Simulation summary

Within HSE06 ΔSCF on r2SCAN+rVV10 geometries, an N atom (in C5H15N2Si; bonded to 2 C and Si) of the adsorbed product of the step O-H* + SiMe2(NMe2)2 → O-SiMe(NMe2)2* + CH4 on α-cristobalite SiO2(101) surface with 4.9 single silanol groups per nm² (coverage 0.61 per nm²) (remark: not checked against measurements; the product may have lower forms) is found to have a N 1s CLS (ref.: N bonded to 2 C and 1 Si in BDMADMS gas) of 0.35 eV. Within PBEsol ΔSCF on r2SCAN geometries, the O_i-Si_N associate in beta-silicon nitride (charge -3, on the N site with 3 Si at 1.73 to 1.74 Å, atom: N with 3 Si at 1.67 to 1.88 Å, 2.8 Å from the defect) (remark: such values missed their lab check) is found to have a N 1s core-level shift relative to the same site in the perfect crystal of -2.52 eV and a N 1s core-level shift with respect to the site-averaged pristine bulk value of -2.42 eV.